Computed values

Within r²SCAN on r²SCAN+rVV10 geometries, a free-standing (111) slab of monoclinic (P21/c) Hf₀.₅Zr₀.₅O₂ with 6 cation layers (Hf and Zr in alternate planes, bare, doped with 1 Ti for Hf per 49 Å² cell, dopants in the middle layers) (remark: not checked against measurements) is found to have a solution energy relative to rutile TiO₂ and monoclinic HfO₂ of 0.327 eV per Ti and a magnitude of the doping-induced change in the vacuum-level step of 0.21 eV.